First-principles data

## Li2Cu5Si4O14 in P-1
r2SCAN results
electron density of states mass: 15 m_e
effective density of conduction states at 300 K: 1.5e+21 per cm³
distance to the next conduction band of its spin: 0.02 eV
hole mass: 7.2 m_e
hole density of states mass: 7.4 m_e
effective density of valence states at 300 K: 5e+20 per cm³

## BaCdP4O12 in P2_1/c
r2SCAN results
electron density of states mass: 0.56 m_e
effective density of conduction states at 300 K: 1.1e+19 per cm³
distance to the next conduction band: 0.48 eV
hole density of states mass: 20 m_e
effective density of valence states at 300 K: 2.2e+21 per cm³
distance to the next valence band: 0.00 eV

## wurtzite-derived Zn3MoN4
r2SCAN results
electron density of states mass: 4.0 m_e
effective density of conduction states at 300 K: 2e+20 per cm³
distance to the next conduction band: 0.00 eV
hole mass: 1.7 m_e
hole density of states mass: 1.6 m_e
effective density of valence states at 300 K: 5e+19 per cm³

## MnAl2WO8 in Cmmm
r2SCAN+U results
electron density of states mass: 1.2 m_e
effective density of conduction states at 300 K: 3.1e+19 per cm³
distance to the next conduction band of its spin: 0.33 eV
hole mass: 1.9 m_e
hole density of states mass: 1.9 m_e
effective density of valence states at 300 K: 6.8e+19 per cm³

## TlPuTeO6 in C2/m
r2SCAN results
electron density of states mass: 5.1 m_e
effective density of conduction states at 300 K: 2.9e+20 per cm³
distance to the next conduction band of its spin: 0.27 eV
hole mass: 3.8 m_e
hole density of states mass: 4.6 m_e
effective density of valence states at 300 K: 2.4e+20 per cm³

## NiTiO3 in P1
r2SCAN+U results
electron density of states mass: 9.5 m_e
effective density of conduction states at 300 K: 7.4e+20 per cm³
distance to the next conduction band of its spin: 0.06 eV
distance to the conduction bottom of the other spin: 0.03 eV
hole mass: 6.5 m_e
hole density of states mass: 6.1 m_e

## SrCa2S3 in P-3m1
r2SCAN results
electron density of states mass: 1.1 m_e
effective density of conduction states at 300 K: 2.8e+19 per cm³
distance to the next conduction band: 1.69 eV
hole mass: 0.92 m_e
hole density of states mass: 1.3 m_e
effective density of valence states at 300 K: 3.9e+19 per cm³

## Ca2ZnP2 in Cmc2_1
r2SCAN results
electron density of states mass: 0.56 m_e
effective density of conduction states at 300 K: 1e+19 per cm³
distance to the next conduction band: 0.93 eV
hole mass: 0.54 m_e
hole density of states mass: 0.66 m_e
effective density of valence states at 300 K: 1.3e+19 per cm³

## KMnCrCl6 in P-31c
r2SCAN+U+rVV10 results
electron density of states mass: 17 m_e
effective density of conduction states at 300 K: 1.8e+21 per cm³
distance to the next conduction band of its spin: 0.00 eV
distance to the conduction bottom of the other spin: 1.27 eV
hole mass: 13 m_e
hole density of states mass: 8.0 m_e

## NaPbIF2 in Cmcm
r2SCAN results
electron density of states mass: 0.86 m_e
effective density of conduction states at 300 K: 2e+19 per cm³
distance to the next conduction band: 0.64 eV
hole mass: 0.83 m_e
hole density of states mass: 5.0 m_e
effective density of valence states at 300 K: 2.8e+20 per cm³

## C16H12N2O2 in P2_1/c
r2SCAN+rVV10 results
electron density of states mass: 7.3 m_e
effective density of conduction states at 300 K: 5e+20 per cm³
distance to the next conduction band: 0.00 eV
hole mass: 3.8 m_e
hole density of states mass: 3.6 m_e
effective density of valence states at 300 K: 1.7e+20 per cm³

## CeClF3 in C2/m
r2SCAN results
electron density of states mass: 31 m_e
effective density of conduction states at 300 K: 4.4e+21 per cm³
distance to the next conduction band: 0.00 eV
hole mass: 2.6 m_e
hole density of states mass: 5.3 m_e
effective density of valence states at 300 K: 3e+20 per cm³

## NaCuMgSe2 in P2/c
r2SCAN results
electron density of states mass: 0.54 m_e
effective density of conduction states at 300 K: 9.9e+18 per cm³
distance to the next conduction band: 0.07 eV
hole mass: 1.2 m_e
hole density of states mass: 1.8 m_e
effective density of valence states at 300 K: 5.9e+19 per cm³

## BaTaAsO6 in P312
r2SCAN results
electron density of states mass: 0.78 m_e
effective density of conduction states at 300 K: 1.7e+19 per cm³
distance to the next conduction band: 2.29 eV
hole mass: 2.2 m_e
hole density of states mass: 2.0 m_e
effective density of valence states at 300 K: 7.1e+19 per cm³

## PbMn2O6 in P-31m
r2SCAN+U results
electron density of states mass: 1.3 m_e
effective density of conduction states at 300 K: 3.9e+19 per cm³
distance to the next conduction band of its spin: 0.24 eV
hole mass: 4.9 m_e
hole density of states mass: 6.7 m_e
effective density of valence states at 300 K: 4.4e+20 per cm³

## Rb3TlCr2O8 in P-3m1
r2SCAN results
electron density of states mass: 8.4 m_e
effective density of conduction states at 300 K: 6.1e+20 per cm³
distance to the next conduction band: 0.00 eV
hole mass: 5.7 m_e
hole density of states mass: 8.7 m_e
effective density of valence states at 300 K: 6.4e+20 per cm³

## Na3Y3MnS8 in R-3m
r2SCAN results
electron density of states mass: 1.1 m_e
effective density of conduction states at 300 K: 2.9e+19 per cm³
distance to the next conduction band of its spin: 0.27 eV
hole mass: 1.1 m_e
hole density of states mass: 2.4 m_e
effective density of valence states at 300 K: 9.3e+19 per cm³

## Li3Sc3HfSe8 in R-3m
r2SCAN results
electron density of states mass: 0.85 m_e
effective density of conduction states at 300 K: 2e+19 per cm³
distance to the next conduction band: 0.03 eV
hole mass: 0.53 m_e
hole density of states mass: 1.3 m_e
effective density of valence states at 300 K: 3.8e+19 per cm³

## C6H15N3O10P2 in P2_1
r2SCAN+rVV10 results
electron density of states mass: 13 m_e
effective density of conduction states at 300 K: 1.2e+21 per cm³
distance to the next conduction band: 0.00 eV
hole mass: 12 m_e
hole density of states mass: 8.0 m_e
effective density of valence states at 300 K: 5.7e+20 per cm³

## Tl2BaThSe4 in P2/m
r2SCAN+rVV10 results
electron density of states mass: 3.1 m_e
effective density of conduction states at 300 K: 1.4e+20 per cm³
distance to the next conduction band: 0.20 eV
hole mass: 0.41 m_e
hole density of states mass: 0.42 m_e
effective density of valence states at 300 K: 6.9e+18 per cm³

## Ag3CuF6 in P2_1/c
r2SCAN results
electron density of states mass: 11 m_e
effective density of conduction states at 300 K: 9.2e+20 per cm³
distance to the next conduction band of its spin: 0.00 eV
hole mass: 14 m_e
hole density of states mass: 13 m_e
effective density of valence states at 300 K: 1.2e+21 per cm³

## K2PaMoO6 in I4/mmm
r2SCAN results
electron density of states mass: 2.7 m_e
effective density of conduction states at 300 K: 1.1e+20 per cm³
distance to the next conduction band of its spin: 0.07 eV
hole mass: 4.2 m_e
hole density of states mass: 12 m_e
effective density of valence states at 300 K: 1.1e+21 per cm³

## YAgTe2 in R-3m
r2SCAN+rVV10 results
electron density of states mass: 0.63 m_e
effective density of conduction states at 300 K: 1.3e+19 per cm³
distance to the next conduction band: 0.96 eV
hole mass: 0.46 m_e
hole density of states mass: 0.73 m_e
effective density of valence states at 300 K: 1.6e+19 per cm³

## Li7PuO6 in R3
r2SCAN results
electron density of states mass: 22 m_e
effective density of conduction states at 300 K: 2.6e+21 per cm³
distance to the next conduction band of its spin: 0.41 eV
distance to the conduction bottom of the other spin: 0.41 eV
hole mass: 13 m_e
hole density of states mass: 11 m_e

## CH3NH3SnI3 in Pm
r2SCAN+rVV10 results
electron density of states mass: 0.59 m_e
effective density of conduction states at 300 K: 1.1e+19 per cm³
distance to the next conduction band: 0.00 eV
hole mass: 0.075 m_e
hole density of states mass: 0.070 m_e
effective density of valence states at 300 K: 4.6e+17 per cm³

## Rb2LiPS4 in P-1
r2SCAN+rVV10 results
electron density of states mass: 4.0 m_e
effective density of conduction states at 300 K: 2e+20 per cm³
distance to the next conduction band: 0.01 eV
hole mass: 3.7 m_e
hole density of states mass: 6.1 m_e
effective density of valence states at 300 K: 3.8e+20 per cm³

## palladium dioxide in R-3m
r2SCAN+rVV10 results
electron density of states mass: 2.9 m_e
effective density of conduction states at 300 K: 1.3e+20 per cm³
distance to the next conduction band: 1.21 eV
hole mass: 4.5 m_e
hole density of states mass: 15 m_e
effective density of valence states at 300 K: 1.5e+21 per cm³

## Li2ScO2F in Pmmn
r2SCAN results
electron density of states mass: 3.7 m_e
effective density of conduction states at 300 K: 1.8e+20 per cm³
distance to the next conduction band: 0.00 eV
hole mass: 1.3 m_e
hole density of states mass: 2.5 m_e
effective density of valence states at 300 K: 1e+20 per cm³

## SbH4PO4F6 in C2/c
r2SCAN+rVV10 results
electron density of states mass: 0.91 m_e
effective density of conduction states at 300 K: 2.2e+19 per cm³
distance to the next conduction band: 0.16 eV
hole mass: 18 m_e
hole density of states mass: 11 m_e
effective density of valence states at 300 K: 9.5e+20 per cm³

## CdSn2Br6 in R-3m
r2SCAN+rVV10 results
electron density of states mass: 0.39 m_e
effective density of conduction states at 300 K: 6.1e+18 per cm³
distance to the next conduction band: 0.11 eV
hole mass: 3.6 m_e
hole density of states mass: 7.6 m_e
effective density of valence states at 300 K: 5.2e+20 per cm³

## PbTi2O5 in Pmmn
r2SCAN results
electron density of states mass: 4.1 m_e
effective density of conduction states at 300 K: 2.1e+20 per cm³
distance to the next conduction band: 0.25 eV
hole mass: 1.8 m_e
hole density of states mass: 2.7 m_e
effective density of valence states at 300 K: 1.1e+20 per cm³

## NaLi2Fe(CO3)(PO4) in P2_1
r2SCAN+U results
electron density of states mass: 25 m_e
effective density of conduction states at 300 K: 3.1e+21 per cm³
distance to the next conduction band of its spin: 0.00 eV
hole mass: 13 m_e
hole density of states mass: 14 m_e
effective density of valence states at 300 K: 1.4e+21 per cm³